Computed values

crystal & symmetry & theory & result \\
\hline
ordered KAuI0.5Cl1.5 & Cm & PET-OMAD-S (machine-learned potential) & V/N 35.1 A^3/atom \\
Hf1 S1 Se1 & P3m1 & r2SCAN+D3(BJ) & lowest optical phonon frequency at Γ (imaginary shown as negative) 18.22 cm^-1 \\